DFT results

## chlorine substituted on an Mo site at the coincidence interface of tetragonal MoSi2(110) with O-terminated low (α) quartz SiO2(0001), one impurity atom per 1.59 nm², near-coincidence match of 9:7 surface cells, in-plane rotation 19°, misfit accommodated by straining SiO2 4.4% and 4%
DFT (PBEsol) results
remark: not checked against measurements; an idealized interface, with no sites tried inside the SiO2; the partner has distorted; a lower, rearranged form isn't counted; the solute relaxes over 1 Å off that site
segregation energy from a substitutional site in bulk MoSi2 (negative if bound) (most stable site): -6.75 eV

## S substituting for Si at the coincidence interface of tetragonal MoSi2(110) with N-terminated WC-type TaN(0001), one solute atom per 0.71 nm², matched at 4:9 surface cells, rotated by 0.1°, TaN strained by 2.8% and 2.5%
RPBE results
remark: not checked against measurements; an idealized interface, with no sites tried inside the TaN
segregation energy from a substitutional site in bulk MoSi2 (negative if bound) (most stable site): -1.34 eV

## Cu substituting for Mo at the coincidence interface of tetragonal MoSi2(110) with Si-terminated 3C-SiC(111), one solute atom per 0.71 nm², matched at 4:9 surface cells, rotated by 0.1°, SiC strained by -2% and -2.3%
DFT (r2SCAN) results
remark: not checked against measurements; an idealized interface, with no sites tried inside the SiC
segregation energy from a substitutional site in bulk MoSi2 (negative if bound) (most stable site): -2.15 eV

## Sb on the Si site at the (114)[1-10] symmetric tilt grain boundary in C11b MoSi2, Si substitutional site, 3.5 Å off the boundary plane, 1 solute/0.81 nm²
DFT (r2SCAN) results
remark: not checked against measurements
segregation energy from a substitutional site in bulk MoSi2 (negative if bound): -0.05 eV

## Mg substituting for Mo at the coincidence interface of tetragonal MoSi2(110) with Ti-terminated TiN(111), one impurity atom per 0.71 nm², near-coincidence match of 4:9 surface cells, in-plane rotation 0.1°, misfit accommodated by straining TiN 0.9% and 0.6%
DFT (PBEsol) results
remark: not checked against measurements; an idealized interface, with no sites tried inside the TiN
segregation energy from a substitutional site in bulk MoSi2 (negative if bound) (most stable site): -1.33 eV

## Co replacing Si at the coincidence interface between tetragonal MoSi2 (110) and β-phase Si3N4 (0001), solute at an Si site, 1.0 Å from the interface plane, 0.53 nm² of interface per solute atom, matching 3:1 surface unit cells, rotated 29.9°, Si3N4 at 3.1% and 2.8% strain
DFT (r2SCAN) results
remark: not checked against measurements; an idealized interface, with no sites tried inside the Si3N4
segregation energy from a substitutional site in bulk MoSi2 (negative if bound): -0.98 eV

## Al substituting for Mo at the coincidence interface of tetragonal MoSi2(110) with Ti(0001), one solute atom per 0.71 nm², matched at 4:9 surface cells, rotated by 0.1°, Ti strained by 2.8% and 2.5%
RPBE results
remark: not checked against measurements; an idealized interface, with no sites tried inside the Ti
segregation energy from a substitutional site in bulk MoSi2 (negative if bound) (most stable site): -2.26 eV